Simulation summary

TaAlBr8 (Cmcm)
functional: HSE06
computed VBM–CBM gap: 2.94 eV

InLa4Te3 (I4/mmm)
functional: r2SCAN+rVV10
G-modulus: 29 GPa
elastic modulus: 73 GPa

(101)-oriented Sc6TmLa17O36 surface (P1)
functional: r²SCAN
remark: may be polar
surface energy per unit area: 1.15 J/m²

(111)-oriented CaGeN surface (P4/nmm)
functional: r²SCAN
surface energy per unit area: 0.71 J/m²

Pb3CaTe4 (R-3m)
functional: HSE06 with spin-orbit coupling
computed VBM–CBM gap: 0.50 eV

ordered Mg0.5Cd0.5GeAs2 (I-4)
functional: r²SCAN
density: 4.84 g/cc
formation energy with respect to competing phases: 3 meV atom⁻¹
cohesive energy per atom: 3.01 eV per atom

ScTeSe2 (Cmcm)
functional: r2SCAN+D4
G-modulus: 24 GPa
elastic modulus: 63 GPa

HgBiAs (C2/m)
functional: r2SCAN+rVV10
enthalpy of formation: 0.02 eV per atom

Ga13Fe4 (C2/m)
functional: r²SCAN
net magnetic moment μ: 0.00 Bohr magnetons per atom

(10-10)-oriented NbTa11N12 surface (R32)
functional: r²SCAN
surface energy per unit area: 3.38 J/m²

Ni5SiB (P4/nbm), (201) surface, no spin
functional: r²SCAN
work function φ: 4.98 eV

(11-20)-oriented cinnabar-type HgSe surface
functional: r2SCAN+rVV10
surface energy per unit area: 0.37 J/m²